{"formula": "CaLaIrZn", "sg": "Amm2", "case": "-2.25% uniaxial strain along [001], other dimensions held", "xc": "PET-OMat-S (machine-learned potential)", "strain energy E_s [meV atom⁻¹]": 3.106, "uniaxial tensile stress (negative in compression) [GPa]": -1.855}